formula  case  theory  interatomic distance between bonded Hf and N atoms [Å]  vertical distance above the highest heavy atom of the adsorbate-free surface [Å]
β-Si3N4(0001) with 6.0 NH2 and 6.0 NH per nm²  Hf atom (in a molecule with no bond to the surface; bonded to 4 N) of intact adsorbed Hf(NEtMe)4, coverage 0.67 per nm²  r2SCAN+rVV10  2.05  3.7